DFT results

Ba2CuTeO6 (C2/m) by r²SCAN => largest atomic spin magnetic moment 0.670 μ_B
melilite-type Be₂Pr₂GeO₇(100) slab, 3.8 Å slab by PBEsol+U+SOC (remark: not the ground state) => largest atomic spin magnetic moment 1.877 μ_B
LaCeNi₂Bi₂ (P4̄m2, tetragonal) by HSE06 => largest atomic spin magnetic moment 0.989 μ_B
ErPb₁₅S₁₆ (Im3̄m, cubic) by r²SCAN (remark: doubtful) => largest atomic spin magnetic moment 2.542 μ_B
Li₂TlMnBr₆ (P1̄, triclinic) by LDA => largest atomic spin magnetic moment 3.694 μ_B
Fe₄ZnGa(110) slab (C2/m, monoclinic), 10.5 Å slab by HISS (remark: doubtful: the result may have an error that comes from the set-up or the analysis) => largest atomic spin magnetic moment 3.051 μ_B
GdS₂ (gadolinium disulfide) (P2₁/c, monoclinic), (001) face, 11.6 Å slab by r²SCAN => largest atomic spin magnetic moment 7.001 μ_B
CrAsTe(001) slab (P2₁3, cubic), 6.3 Å slab by r²SCAN => largest atomic spin magnetic moment 3.267 μ_B
CaV₂O₅ (Pmmn, orthorhombic) by PBEsol => largest atomic spin magnetic moment 0.691 μ_B
PdNiF6 (R-3), (11-20) surface, 4.9 Å film by HSE06 => largest atomic spin magnetic moment 1.763 μ_B
Sc₅Cu₅O₁₃ (P1, triclinic) by LDA+U => largest atomic spin magnetic moment 0.591 μ_B
CoO₈Cl₂ (R3̄, rhombohedral), 2D sheet, thickness 1 layer by LDA => largest atomic spin magnetic moment 2.543 μ_B
BaAuFeF₆ (C2, monoclinic) by HSE06 (remark: doubtful: two programs disagree under PBEsol) => largest atomic spin magnetic moment 4.352 μ_B
KCrO₂ (potassium chromite) (P6₃/mmc, hexagonal), (112̄0) face, 7.6 Å slab by HSE06 (remark: not the ground state) => largest atomic spin magnetic moment 2.660 μ_B
Mn₃Ir(111) slab (Pm3̄m, cubic), 8.2 Å slab by v2-sregTM (remark: doubtful: the cells may be in different spin or electronic states, so their differences needn't come from the stated change) => largest atomic spin magnetic moment 1.928 μ_B
Ni₃V₂O₈ (nickel orthovanadate) (Cmce, orthorhombic), Pd dopant on a Ni site (site 1 of 2), 1/6 substitution by rMS-RPBEl => largest atomic spin magnetic moment 1.607 μ_B